At the HSE level, P on In's site next to P on In's site in zinc-blende InP (F-43m) (charge +1, spin 1/2, about C1 symmetry, nucleus: P with 1 P at 2.23 Å and 3 In at 2.59 to 2.64 Å, 4.1 Å from the atom with the most spin) (remark: this charge is never the stable one; the isotropic part lacks core polarization) shows a smallest-magnitude principal value of the ³¹P hyperfine tensor of 64.5 MHz, an intermediate-magnitude principal value of the ³¹P hyperfine tensor of 69.3 MHz and a strongest principal phosphorus-31 hyperfine coupling of 127 MHz. At the r2SCAN+rVV10 level, the reaction B-O + H2S → B-SH + H-O of one molecule with one B-O bond in B- and P-doped silica glass with B:P:Si = 3:2:14 (simulated as Si<sub>28</sub>B<sub>6</sub>P<sub>4</sub>O<sub>75</sub>) (for cleavage of one typical 1.38 Å bond between the B under attack (bound to 3 O) and the departing O (bound to 1 B and 1 P, bond angle 142°)) (remark: this method missed its lab check on reaction energies; the glass is a bond-switching model) shows a ΔE<sub>rxn</sub> (vs. free molecule + empty glass, negative = favourable) of 0.83 eV. According to r²SCAN, a Ga atom (bonded to 5 O at 1.89 to 2.00 Å) in amorphous In-Ga oxide (In:Ga = 1:5) (defect-free, quenched sample 6) (remark: such values missed their lab check; a learned potential made the glass) has a ⁷¹Ga quadrupolar coupling constant C_Q of 13.0 MHz and a quadrupolar asymmetry parameter η<sub>Q</sub> of 0.19. At the optB88-vdW//rev-vdW-DF2 level, the transfer of one iodine atom from AlI<sub>3</sub>* to the surface, leaving AlI<sub>2</sub>*, on NiAl(110) (Al/Ni-terminated, 3.2 preadsorbed PF<sub>3</sub>/nm²) (A = 0.94 nm²) (remark: the same calculation in rev-vdW-DF2 missed its lab check on clean surfaces' barriers; the saddle has no imaginary mode on a rigid slab; the layer rearranges into a higher form than its reference, and a lower one may exist; any barrier to entering the layer is left out; an earlier saddle may be higher) shows a transition-state level on the energy profile, with the gas-phase reactant as zero of -1.28 eV. At the harmonic transition-state theory on RPBE//rev-vdW-DF2 level, the reaction Si3H8* → SiH3SiH2* + SiH3* on Ni/Si-terminated NiSi(111) precovered with 1.9 dmap per nm² (1.54 nm² cell, dmap: 1-dimethylamino-2-propoxide) (remark: an adsorbed state may be short-lived; it may split as it lands; the layer has a lower arrangement that the search missed; getting through the layer probably has a higher barrier; only an estimate, as no saddle converged; the reactant is unbound in this method, so this means little) shows a 200 °C forward rate constant, log10(k/s⁻¹) of -5.4, a 300 °C forward rate constant, log10(k/s⁻¹) of -2.6 and a 400 °C forward rate constant, log10(k/s⁻¹) of -0.7. At the binary-encounter-Bethe (BEB) theory on G0W0 levels//ωB97X-D3(BJ) level, gaseous TaF(OH) (name: fluoro(hydroxo)tantalum) (remark: not checked against measurements; a ground state's spin is unsure) shows a maximum of the total ionization cross section σ<sub>ion</sub>(E) for electron collisions of 9.07 Å² and an electron energy at the peak of the ionisation cross section of 76 eV. At the HSE06 on r2SCAN geometries level, an O atom (bonded to 2 Ga and 1 Zn at 1.81 to 1.93 Å) in amorphous gallium zinc oxide with an atomic Ga:Zn ratio of 5:1 (defect-free quenched configuration #8) (remark: such values missed their lab check; a learned potential made the glass) shows a ¹⁷O QCC (C_Q) of 5.84 MHz. At the rev-vdW-DF2 level, the band of the symmetric Ir-O stretch of OH bonded to two Ir (one mode per cell) at the reacting site after the step Ru(EtCp)2 → C14H17Ru* + H* (Ru(EtCp)2 dissociates at a C-H bond of an ethyl's CH3) on Ir(111) surface with a (2×2) overlayer of O in fcc hollows at 0.25 ML coverage (simulation cell of 1.0 nm²) (remark: the product may have lower forms) shows a mean internuclear distance r of the bonds taking part in the stretch of 2.172 Å. At the RPBE on rescaled r2SCAN geometries level, the Cu-F pair (Cu on Mo's site and F off-centre on a vacant Mo site) in Mo (Im-3m) (108-site supercell) (remark: not checked against measurements; may include binding to the vacancy beside F; the interaction reaches far, so further shells and periodic images may matter; only an order of magnitude, with no vibrational entropy) shows a common logarithm of the equilibrium pair formation constant at 100 °C (pairs over the product of unbound solutes, each normalised per host atom, at infinite dilution) of 7.5 and a common logarithm of the equilibrium pair formation constant at 400 °C (pairs over the product of unbound solutes, each normalised per host atom, at infinite dilution) of 4.4. At the HSE level, a potassium dopant on a lead site in galena (PbS) (Fm-3m) shows a shortest K–S separation, defect charge -1 of 3.08 Å and a magnitude of the K displacement from its lattice site for defect charge -1 of 0.00 Å. At the PBEsol on HSE06 geometries level, a sulfur dopant on a nitrogen site next to a manganese dopant on a gallium site in GaN (charge 0, spin 5/2, about Cs symmetry, nucleus: Ga with 4 N at 1.90 to 1.96 Å, 3.22 Å from the atom with the most spin, mean of 2 alike) (remark: the isotropic part lacks core polarization) shows an A<sub>iso</sub>(⁶⁹Ga) of 16.7 MHz and an axial hyperfine coupling constant b of ⁶⁹Ga (with A∥ = a + 2b) of 0.76 MHz. At the GGA-PBEsol level, WC (P-6m2) (WC-type, uniaxial tension along [2-1-13], other stress components relaxed) (remark: past the first instability in r2SCAN) shows a true tensile stress at 15% strain of 61.0 GPa, a true tensile stress at 17.5% strain of 61.6 GPa and a true tensile stress at 20% strain of 59.4 GPa. According to r²SCAN, near-interface O vacancy in Al<sub>2</sub>SiO<sub>5</sub>/GaN(0001) (interface 1, GaN (0001) (Ga face)/amorphous Al<sub>2</sub>SiO<sub>5</sub>, d = 2.6 Å into the Al<sub>2</sub>SiO<sub>5</sub>, site bonded to 2 Si atoms, Fermi level at the VBM of GaN, against O<sub>2</sub> molecules) (remark: one site in one model; includes a wider rearrangement of the stack; not converged with the cell's size; a lower structure may be missing; not checked against measurements) has a formation energy (q = +2) of 2.07 eV. According to r2SCAN on r2SCAN+rVV10 geometries, a free-standing (010) slab of polar orthorhombic (Pca21) HfO<sub>2</sub> with 6 cation layers (polar axis c, 2×1 cell, bare, doped with 1 Ti for Hf per 53 Å² cell, dopants in the outermost cation layer at the face with the higher vacuum level before doping) (remark: not checked against measurements) has an E<sub>sol</sub> (from rutile TiO<sub>2</sub>, releasing m-HfO<sub>2</sub>) of -0.659 eV per Ti and a doping-induced change in the vacuum-level step (face with the higher undoped vacuum level minus face with the lower) of -0.20 eV. According to r²SCAN, a Ga atom (bonded to 4 O; 2.92 Å from the defect) at interstitial H (charge -1; as H on metal; nearest metals Ga at 1.5 Å, Ga at 2.2 Å, Ga at 2.7 Å, Ga at 2.8 Å and Ga at 2.9 Å) in a-Ga<sub>2</sub>O<sub>3</sub> (remark: not checked against measurements; a learned potential made the glass; usually not the lowest form at this charge; without the cell's charged background, about 0.2 eV higher per unit of positive charge; with the core hole its sign may differ) has a Ga 1s XPS binding energy shift (initial-state approximation) referenced to the mean of all Ga sites in the defect-free film of 0.34 eV and a Ga 1s binding energy shift without final-state effects, relative to the same atom in the absence of the defect of 0.32 eV. According to GGA-PBEsol, the band of the S-H stretch of weakly hydrogen-bonded SH2 bonded to Zn (the higher in wavenumber of 2 such; one mode per cell) at the reacting site before the step S-H* + MoO2Cl2 → S-MoO2Cl* + HCl on zincblende ZnS(110) surface with one H<sub>2</sub>S adsorbed per surface Zn atom and 1/3 of the molecules dissociated to SH + H (simulation cell of 1.2 nm²) (remark: not checked against measurements; rough, from few k-points) has a total in-plane IR intensity per cell (both components added) of 900 km/mol. According to r2SCAN+rVV10, initially bare Nb(110), after adsorbing 1.1 F per nm² (0.92 nm² cell) has a n<sub>bb</sub>,broken per simulation cell of 0. According to r²SCAN, an O atom (bonded to 1 Ga and 3 Zn; 3.20 Å from the defect) at an O vacancy holding one H (charge +1; as H on metal; the missing O was bonded to 2 Ga and 1 Zn; nearest metals Ga at 1.8 Å, Zn at 2.0 Å, Ga at 3.1 Å, Ga at 3.5 Å and Zn at 3.6 Å) in amorphous gallium zinc oxide with an atomic Ga:Zn ratio of 1:1 (remark: not checked against measurements; a learned potential made the glass; without the cell's charged background, about 0.2 eV higher per unit of positive charge; with the core hole its sign may differ) has an O 1s XPS binding energy shift (initial-state approximation) referenced to the mean of all O sites in the defect-free film of 0.47 eV and an O 1s binding energy shift without final-state effects, relative to the same atom in the absence of the defect of -0.07 eV. At the r2SCAN on HSE06 geometries level, a nitrogen dopant on an oxygen site next to a magnesium dopant on a zirconium site in monoclinic ZrO<sub>2</sub> (P2<sub>1</sub>/c) (charge +2, spin 1/2, on the O site with 3 Zr at a mean 2.09 Å, about C1 symmetry, nucleus: Zr with 7 O at 2.04 to 2.47 Å, 3.54 Å from the atom with the most spin) (remark: the isotropic part lacks core polarization; in a test radical the isotropic part was over 25% off the all-electron value) shows an anisotropic component (A∥ − A<sub>iso</sub>)/2 of the ⁹¹Zr hyperfine tensor of -0.98 MHz. According to HSE, an oxygen self-interstitial next to a hafnium dopant on an indium site in ZnGaInO<sub>4</sub> (P2/m) (ordered-cation cell, In site, coordination number 6 (O), d<sub>avg</sub> = 2.19 Å, M = 1 μB (q = 0), M = 0 μB (q = -1)) (remark: one charge is never the lowest (negative U)) has a ΔQ (0/-1) of 3.50 amu^½ Å and a largest atomic displacement between the 0 and -1 charge states of 0.23 Å. According to HSE06 on r2SCAN geometries, cleavage along the (100) plane of BP (F-43m) (fracture surfaces ending in P and B layers respectively, originally 1.13 Å apart) (remark: not checked against measurements; may depend on the slab's thickness) has a relaxed work of separation W<sub>sep</sub> in the 1×1 surface cell (both surfaces combined) of 7.94 J/m^2. At the r2SCAN+rVV10 level, Ca adatom on free-standing O-doped 1H-MoSe<sub>2</sub> monolayer (one upper-face Se replaced by O) (as adsorbed, incident from above, supercell with 81 atoms in the sheet) shows a HOMO energy relative to the vacuum level on the atom's side of -3.55 eV and a LUMO level, with the atom-side vacuum level as zero of -3.37 eV. According to RPBE//r2SCAN+rVV10, the reaction WF5* → WF4* + F* (further dissociation; following WF6 → WF5* + F*; the grafted W is bonded to one Ge of the surface) on bare Ge(100), with buckled dimers (p(2×2)) (surface supercell of 1.28 nm²) (remark: not checked against measurements) has an E<sub>a</sub> of 0.66 eV and a barrier for the reverse reaction of 0.60 eV. According to PBEsol ΔSCF on r2SCAN+rVV10 geometries, an S atom (in CH3S; bonded to C, and to 3 Rh of the surface) of reacted MeSH (split into CH3S (on Rh) and H (on Rh)) on bare (111)-oriented rhodium surface (surface concentration Γ = 1.01 nm⁻²) (remark: its lab check passed, but had no case like this; other products may be lower) has a BE(S 2p3/2) relative to the Fermi edge with single-line experimental calibration of 163.08 eV.